Calculated properties

Q: What does r²SCAN with semicore states give for an O atom (bonded to 3 In and 1 Zn at 1.94 to 2.27 Å) in InGaZnO4 with an amorphous structure (defect-free quenched configuration #3) (remark: such values missed their lab check; a learned potential made the glass; the sign means little, as η is near 1)?
A: The quadrupole coupling C_Q of ¹⁷O is 1.79 MHz.